Calculations on MgAu₂Ga (P6₃/mmc, no. 194) (ε_biax = +1% in the (112̄0) plane) with r2SCAN yield an out-of-plane strain normal to (112̄0) of -0.986 %.
Calculations on ordered In₀.₅Sc₀.₅N (P3m1, no. 156) with revM06 yield a computed bandgap energy of 3.40 eV.
Calculations on La₂RhCuB₂N₂ (P4̄m2, no. 115) with HSE12 yield a N(E) within ~0.2 eV of EF of 0.297 states/eV per atom, a Voigt–Reuss–Hill shear modulus of 66.02 GPa, a VRH-averaged elastic modulus E of 173.1 GPa, a second-order elastic constant C11 of 214.0 GPa, a second-order elastic constant C12 of 138.0 GPa and a second-order elastic constant C13 of 111.1 GPa.
With MACE-MPA-0 (machine-learned potential), we obtain for OsNi₆Cu (P4/mmm, no. 123) an E_form of 0.06 eV atom⁻¹.